First-principles data

PBE0 gives Ge on Al's site next to Si on Al's site in wurtzite AlN (P63mc) a binding energy (positive means attraction) for (Ge_Al–Si_Al)^{••} formed from Ge_Al^{•} + Si_Al^{•} of -0.58 eV, a binding energy (positive means attraction) for (Ge_Al–Si_Al)^{×} formed from Ge_Al′ + Si_Al^{•} of 0.80 eV and a binding energy (positive means attraction) for (Ge_Al–Si_Al)′′ formed from Ge_Al′ + Si_Al′ of 1.13 eV.

PBE0 gives Si_Ga-Zr_Ga in beta-Ga2O3 a binding energy (positive means attraction) for (Si_Ga–Zr_Ga)^{••} formed from Si_Ga^{•} + Zr_Ga^{•} of -0.22 eV.

r²SCAN predicts that F_O-Mg_Hf in m-HfO2 (remark: the host may rearrange around F_O–Mg_Hf(+1)) has a binding energy (positive means attraction) for (F_O–Mg_Hf)^{•} formed from F_O^{•} + Mg_Hf^{×} of 0.52 eV.

HSE gives Al_Hf-Si_Hf in ordered Hf0.5Zr0.5O2 (No. 7) (an ordered alloy) (remark: some electrons of Al_Hf–Si_Hf(-3) may be the host's own; some electrons of Si_Hf(-2) may be the host's own) a binding energy (positive means attraction) for Fermi energy at the conduction band edge of 0.53 eV.